{"formula": "amorphous form of InGaZnO4", "case": "Zn atom (bonded to 5 O; 3.38 Å from the defect) at interstitial H (charge -1; as H on metal; nearest metals Ga at 1.7 Å, Zn at 1.7 Å, Zn at 2.8 Å, Ga at 3.1 Å and Zn at 3.2 Å)", "xc": "DFT (r2SCAN)", "remark": "not checked against measurements; a learned potential made the glass; usually not the lowest form at this charge; without the cell's charged background, about 0.2 eV higher per unit of positive charge; with the core hole its sign may differ", "Zn 1s binding energy shift without final-state effects, relative to the Zn average in the defect-free film [eV]": -0.43, "Zn 1s BE shift (initial state only, same atom, defective minus pristine) [eV]": 0.02}